Calculated properties

substitutional As at the Al site 2.1 Å below the Al/Ru-terminated RuAl(110) surface by rev-vdW-DF2 (remark: this method missed its lab check on pure metals) => substitution energy of As for Al (As referenced to gas-phase AsH3 minus 3/2 H2, Al to solid Al) -0.18 eV, segregation energy relative to the equivalent site 4.2 Å below the surface (negative if this site is favored) 0.03 eV
Ta substituting for one Rh atom at a depth of 4.3 Å in Rh(111) by BEEF-vdW on rescaled rev-vdW-DF2 geometries (remark: the same calculation in rev-vdW-DF2 missed its lab check on pure metals) => substitutional formation energy E_form (Ta supplied by solid tantalum, Rh removed to solid rhodium) -2.08 eV
O substituting for one Al atom in the top layer of Al/Rh-terminated RhAl(110), oxygen relaxes away from the ideal site by rev-vdW-DF2 (remark: this method missed its lab check on pure metals; metastable, as the impurity lies lower away from the site) => E_f(O_Al) referenced to H2O(g) − H2(g) and solid Al 2.99 eV, segregation energy relative to the equivalent site 4.3 Å below the surface (negative if this site is favored) -2.20 eV
Cu-doped stepped Ru(10-15) (one dopant atom on the Ru site 0.8 Å below the surface) by BEEF-vdW on rescaled rev-vdW-DF2 geometries (remark: the same calculation in rev-vdW-DF2 missed its lab check on pure metals) => substitutional formation energy E_form (Cu supplied by solid copper, Ru removed to solid ruthenium) 0.13 eV, segregation energy relative to the equivalent site 3.9 Å below the surface (negative if this site is favored) -0.67 eV
substitutional Zn at the Ni site 1.6 Å below the Ni/Si-terminated NiSi(010) surface, indexed with b < a < c by rev-vdW-DF2 (remark: this method missed its lab check on pure metals; metastable, as a structure with a displaced host atom lies lower) => substitution energy of Zn for Ni relative to solid Zn and ferromagnetic bulk Ni 1.81 eV, segregation energy relative to the equivalent site 5.0 Å below the surface (negative if this site is favored) -0.26 eV
one H atom filling a single Mo vacancy 3.1 Å beneath the Si-terminated (112) facet of tetragonal-phase MoSi2, H sits at the side of the vacancy, whose formation is included by rev-vdW-DF2 (remark: this method missed its lab check on pure metals) => substitution energy (H taken from gaseous ½ H2, Mo returned to solid Mo) 3.35 eV, segregation energy relative to the equivalent site 5.0 Å below the surface (negative if this site is favored) -0.50 eV
As substituting for one Co atom at a depth of 2.1 Å in Al/Co-terminated CoAl(110) by RPBE on rescaled rev-vdW-DF2 geometries (remark: the same calculation in rev-vdW-DF2 missed its lab check on pure metals; metastable, as a structure with a displaced host atom lies over 1 eV lower) => ΔE for host + AsH3(g) → host with As replacing one Co + 3/2 H2(g) + Co(s, ferromagnetic) 1.56 eV, segregation energy relative to the equivalent site 4.1 Å below the surface (negative if this site is favored) -1.00 eV
N-doped stepped Mo(321) (one dopant atom on the Mo site 2.3 Å below the surface), nitrogen relaxes away from the ideal site by r2SCAN+rVV10 on rescaled rev-vdW-DF2 geometries (remark: the same calculation in rev-vdW-DF2 missed its lab check on pure metals; a host atom moved far off its site) => substitution energy of N for Mo (N referenced to gas-phase NH3 minus 3/2 H2, Mo to solid Mo) 1.29 eV, segregation energy relative to the equivalent site 4.0 Å below the surface (negative if this site is favored) -1.31 eV
Mg substituting for one Cu atom at a depth of 5.4 Å in Cu(100) by r2SCAN+rVV10 on rescaled rev-vdW-DF2 geometries (remark: the same calculation in rev-vdW-DF2 missed its lab check on pure metals) => substitutional formation energy E_form (Mg supplied by solid magnesium, Cu removed to solid copper) 0.06 eV
As-doped stepped Ir(211) (one dopant atom on the Ir site 2.2 Å below the surface) by BEEF-vdW on rescaled rev-vdW-DF2 geometries (remark: the same calculation in rev-vdW-DF2 missed its lab check on pure metals) => substitution energy of As for Ir (As referenced to gas-phase AsH3 minus 3/2 H2, Ir to solid Ir) 0.30 eV, segregation energy relative to the equivalent site 4.6 Å below the surface (negative if this site is favored) -0.49 eV
B in place of one Ti atom 4.2 Å below the Si-terminated C49-TiSi2(021) surface, axes a < c < b, B relaxes off the site by r2SCAN+rVV10 on rescaled rev-vdW-DF2 geometries (remark: the same calculation in rev-vdW-DF2 missed its lab check on pure metals; the real surface would probably be partly covered by its own adatoms; metastable, as a structure with a displaced host atom lies lower) => substitution energy of B for Ti (B referenced to gas-phase BH3 minus 3/2 H2, Ti to solid Ti) 3.67 eV
Zn in place of one Al atom 5.3 Å below the Al-terminated Al3Ta(110) surface by rev-vdW-DF2 (remark: this method missed its lab check on pure metals) => substitutional formation energy E_form (Zn supplied by solid zinc, Al removed to solid aluminum) 0.41 eV
As substituting for one W atom at a depth of 2.2 Å in W(110) by rev-vdW-DF2 (remark: this method missed its lab check on pure metals) => substitution energy of As for W (As referenced to gas-phase AsH3 minus 3/2 H2, W to solid W) 1.01 eV, segregation energy relative to the equivalent site 4.4 Å below the surface (negative if this site is favored) 0.22 eV
C substituting for one Si atom at a depth of 6.1 Å in Si-terminated CoSi2(111) by rev-vdW-DF2 (remark: this method missed its lab check on pure metals; the thin clean slab is slightly more stable with its upper planes slid; a whole plane shifted sideways, so it may depend on the slab's size) => ΔE_sub for C replacing Si, with μ(C) = E(CH4, gas) − 2 E(H2, gas) and μ(Si) = E(solid Si) per atom 4.08 eV
Nb substituting for one Al atom in the top layer of Al/Sc-terminated Al3Sc(111) by RPBE on rescaled rev-vdW-DF2 geometries (remark: the same calculation in rev-vdW-DF2 missed its lab check on pure metals) => substitutional formation energy E_form (Nb supplied by solid niobium, Al removed to solid aluminum) 1.45 eV, segregation energy relative to the equivalent site 4.9 Å below the surface (negative if this site is favored) 0.38 eV
single F-for-Ti substitution 1.3 Å under the terminating Al plane of Al3Ti(110), fluorine relaxes away from the ideal site by rev-vdW-DF2 (remark: this method missed its lab check on pure metals; metastable, as the impurity lies lower away from the site) => substitutional formation energy E_f (μ_F from gaseous HF minus 1/2 H2, μ_Ti from bulk solid Ti) 0.85 eV, segregation energy relative to the equivalent site 4.0 Å below the surface (negative if this site is favored) -0.68 eV
single Zn-for-Nb substitution 0.7 Å under the terminating Si plane of NbSi2(10-12) by rev-vdW-DF2 (remark: this method missed its lab check on pure metals) => substitutional formation energy E_form (Zn supplied by solid zinc, Nb removed to solid niobium) 1.66 eV, segregation energy relative to the equivalent site 4.1 Å below the surface (negative if this site is favored) -1.95 eV
ruthenium incorporated substitutionally at one lattice site 2.0 Å into ferromagnetic nickel from its (111) surface by BEEF-vdW on rescaled rev-vdW-DF2 geometries (remark: the same calculation in rev-vdW-DF2 missed its lab check on pure metals) => substitution energy of Ru for Ni relative to solid Ru and ferromagnetic bulk Ni 0.44 eV, segregation energy relative to the equivalent site 4.0 Å below the surface (negative if this site is favored) -0.02 eV
P in place of one N atom 4.3 Å below the TiN(100) surface by r2SCAN+rVV10 on rescaled rev-vdW-DF2 geometries (remark: the same calculation in rev-vdW-DF2 missed its lab check on pure metals) => substitution energy (P taken from gaseous PH3 minus 3/2 H2, N returned to gaseous NH3 minus 3/2 H2) 3.65 eV
single Cl-for-Mo substitution 1.5 Å under the terminating Si plane of Mo3Si(110), chlorine relaxes away from the ideal site by rev-vdW-DF2 (remark: this method missed its lab check on pure metals; metastable, as the impurity lies lower away from the site) => substitutional formation energy E_f (μ_Cl from gaseous HCl minus 1/2 H2, μ_Mo from bulk solid Mo) 2.04 eV, segregation energy relative to the equivalent site 4.1 Å below the surface (negative if this site is favored) -2.05 eV
F in place of one Si atom 3.1 Å below the Si-terminated PtSi(011) surface, axes b < a < c by BEEF-vdW on rescaled rev-vdW-DF2 geometries (remark: the same calculation in rev-vdW-DF2 missed its lab check on pure metals) => substitutional formation energy E_f (μ_F from gaseous HF minus 1/2 H2, μ_Si from bulk solid Si) 2.14 eV, segregation energy relative to the equivalent site 5.1 Å below the surface (negative if this site is favored) 0.02 eV